{"formula": "SrB6", "sg": "Pm-3m", "case": "(110) surface, 11.8 Å film", "xc": "r2SCAN meta-GGA", "work function φ [eV]": 4.89, "lab value": "SrB6 (Pm-3m): work function 2.67 eV (Richardson constant 0.14 A/cm2K2)"}